DFT results

[DFT-PBEsol] rhombohedral C5Ta2Ti2V in R-3m: stiffness matrix element C33 = 553.6 GPa, stiffness matrix element C44 = 236.5 GPa, Poisson's ratio (Voigt–Reuss–Hill average) = 0.211, longitudinal wave velocity of the polycrystalline aggregate = 7.992 km/s, polycrystalline shear wave velocity = 4.836 km/s, elastic Debye temperature θD = 736.2 K
[LAK] anti-Ruddlesden-Popper Sr4P2O in I4/mmm: calculated direct gap Eg,dir = 1.838 eV
[CHGNet 0.3.0 (machine-learned potential)] rhombohedral FeLa2LiO6 in R-3, (0001) plane strained biaxially by +2.4%, remaining dimensions unchanged: ΔE vs. the undeformed cell = 8.939 meV per atom, mean in-plane stress (negative in compression) = 4.673 GPa
[DFT-PBE] orthorhombic AsRuSb in Pmn21 (remark: doubtful: the gap is so narrow that the bands may be crossed or inverted): calculated energy band gap = 0.1 eV
[DFT-PBEsol] orthorhombic AlAsGaSb in Pmm2, -0.75% axial strain in the [100] direction: ΔE vs. the undeformed cell = 0.430 meV per atom, σ_uniaxial (tensile > 0) = -0.692 GPa
[DFT-PBE] AgLiTaNbO6 in R3 (remark: doubtful: it includes the strain energy of another functional's geometry): heat of formation = -2.3 eV atom⁻¹
[DFT-r2SCAN] LaTiO3 in R-3c, at 2 GPa: near-Fermi-level density of states (DOS, window half-width ≈ 0.2 eV) = 0.459 states/eV per atom
[MACE-MPA-0 (machine-learned potential)] K2NiF4-type HfO4Sr2, biaxially strained by +0.8% in the (100) plane: cell volume per atom = 16 A^3/atom